Computed values

LiBiTi$_2$O$_6$ in Pmm2, no. 25 by DFT-PBE (remark: doubtful) → hole mass (harmonic mean over directions) 1.739 m_e
NiClI, sheet, +2.4% biaxial strain in its plane by hybrid DFT (HSE06) (remark: doubtful) → net moment 0.7 μB/atom
cubic CsCdCl$_3$, (001) biaxial strain, ε = +3% by DFT-PBEsol → energy relative to the unstrained cell 9.468 meV/atom, mean in-plane stress, positive in tension 1.805 GPa
PbZrO$_3$ in Amm2, no. 38, under uniaxial strain of -1.5% in the [010] direction by DFT-PBEsol → longest distance from Pb to its first shell of neighbours 2.639 Å, mean transverse strain 0.524 %